Calculated properties

Crystal	Space group	Case	Theory	Lattice strain perpendicular to the (0001) planes [%]
Ge1 Ni3 Pd3 Si2	P6̄, #174	+0.5% isotropic strain within the (0001) plane	DFT (PBE)	-0.805
Al1 Bi2 Fe1 O6	R3̄, #148	+2% isotropic strain within the (0001) plane	DFT (PBE)	-0.844
Ba3 Ir1 Mn2 O9	R3m, #160	-1.5% isotropic strain within the (0001) plane	DFT (PBEsol)	0.795
Mo1 S2 Te2 W1	P3m1, #156	+1.5% isotropic strain within the (0001) plane	PBE+D3(BJ)	-0.591